Compound, Theory, Interatomic distance R(W-I) of the newly created bond in the first product [Å], MBO(W–I) for the new bond in the first product, Hirshfeld charge of W in the first product [e], H-Cl bond length in the second product (bond formed by the reaction) [Å], Second-product Mayer bond order for the newly created H–Cl bond
protonolysis reaction WOCl3I(g) + HI(g) → WOCl2I2(g) + HCl(g), ωB97X-D3(BJ), 2.63, 1.11, 0.58, 1.28, 0.99